Calculated properties

BaAl<sub>2</sub>Te<sub>4</sub> (barium aluminum telluride) (space group P4/nbm, tetragonal) / DFT (r2SCAN) / mass per unit volume: 4.62 g/cm3 / E<sub>hull</sub> (compound itself excluded from the hull): -71 meV/atom / cohesive energy per atom: 3.70 eV per atom